Compound; Case; Theory; c [Å]; D_calc [g cm⁻³]; ⟨d_NN⟩ [Å]; Shortest C nearest-neighbour distance [Å]; Largest C–ligand distance in the first coordination shell [Å]; Strain component in the direction normal to (10-10) [%]; experiment
2H-silicon carbide; -1.5% equibiaxial strain in (10-10); DFT (PBEsol); 4.975; 3.296; 1.868; 1.868; 1.878; 0.522; "unstrained SiC (2H (wurtzite), P63mc): a = 3.08, c = 5.05 Å; unstrained SiC (2H wurtzite, P63mc): density = 3.2 g/cm³ (single crystal, X-ray density, X-ray diffraction)"